DFT results

r²SCAN+U run on NiTeO3 in R-3 finished: ΔEf = -1.21 eV/atom
r²SCAN+rVV10 run on HfSe in I41md, (105) surface finished: surface energy per unit area = 1.79 J m-2
DFT (r2SCAN) run on Pt₂Ti₉N₈ in R3̄m, (0001) surface finished: energy of fluorine adsorption with the regularized-restored SCAN (r²SCAN) functional = 0.23 eV
DFT (r2SCAN) run on Cu₇Ge₂ in C2/m finished: ΔEf = 0.02 eV/atom
DFT (r2SCAN) run on LiBrF₄ in I4̄ finished: ΔEf = -1.67 eV/atom
derived from a search for surface states (r²SCAN) run on Ba₅(AsO₄)₃F in P6₃/m finished: fraction of the bulk semilocal band gap retained at the surface = 96 %
DFT (r2SCAN) run on Sr₃SiN₃ in R3̄ finished: G = 45 GPa, tensile modulus = 111 GPa
DFT (r2SCAN) run on SrNd₂Os₃Si₉ in Cm finished: theoretical density = 7.35 g/cc, decomposition energy (negative if stable) = 52 meV/atom, N(EF) = 0.35 per eV per atom
RPBE run on ScHf3P4 in Pm-3m, compare: mixture finished: volume calculated with the RPBE functional = 18.45 Å³/atom, RPBE formation energy = -1.280 eV/atom
DFT (r2SCAN) run on Mg2WMoN4 in Pmmn finished: bulk modulus B0 = 271 GPa
r²SCAN+U run on Cu₂ZrO₄ in I4₁/a, (211) surface finished: ionization potential (IP) = 5.43 eV
hybrid DFT (HSE06) run on As₂O₅ in C2/c finished: ΔEf = -1.04 eV/atom; vs experiment: As2O5 (P212121): formation enthalpy = -221.1 kcal/mol (298 K)
r²SCAN+U run on alpha-VO(SO₄) finished: ΔEf = -1.91 eV/atom; vs experiment: VO(SO4) (phase not stated): formation enthalpy = -1309 kJ/mol (298 K)
DFT (r2SCAN) run on Y₄Hf₅N₁₀ in C2/m, (510) surface finished: surface energy per unit area = 1.24 J m-2
r²SCAN+rVV10 run on Ca₂Ni₃ in P3̄m1 (remark: the magnetic order is undecided) finished: maximum atomic magnetic moment μ_max = 0.37 Bohr magnetons, μ0M = 0.06 T, abs(P(EF)) = 29 %, magnetic energy difference ΔE = E_other − EFM (lowest-energy other order) = 1 meV per magnetic atom
hybrid DFT (HSE06) run on AlAmN2 in Fdd2 finished: calculated VBM–CBM gap = 1.75 eV
DFT (r2SCAN) run on Zr₅Ge₄ in P6₃/mcm finished: theoretical density = 7.22 g/cc, decomposition energy (negative if stable) = 36 meV/atom, cohesion energy = 5.77 eV/atom, N(EF) = 0.42 per eV per atom
r²SCAN+rVV10 run on KTaN2 in R-3m, (10-14) surface finished: ionization potential (IP) = 3.31 eV
r²SCAN+rVV10 run on RbIn₄As₃S₂ in P4̄m2 finished: bulk modulus B0 = 44 GPa
r²SCAN+DMFT at 600 K, paramagnetic run on Ba₄MnO₆ in I4/mmm, double counting: following, kelvin: 600 finished: band gap of the paramagnetic state from DMFT = 1.5 eV, largest long-time local moment (z component, paramagnetic DMFT) = 2.92 Bohr magnetons, maximum instantaneous local moment along a single axis (DMFT) = 3.12 Bohr magnetons
r²SCAN+U run on Tl₂W₃O₁₂ in C2/c finished: net spin moment = 0.00 μB per atom
hybrid DFT (HSE06) run on Cs₈Co₃FeW₃ReN₁₄ in P1 finished: calculated VBM–CBM gap = 1.33 eV
hybrid DFT (HSE06) run on tetragonal BaWO₄ finished: calculated VBM–CBM gap = 6.30 eV
DFT (r2SCAN) run on TmTaC2 in Pnma finished: theoretical density = 11.58 g/cc, decomposition energy (negative if stable) = 91 meV/atom, N(EF) = 0.23 per eV per atom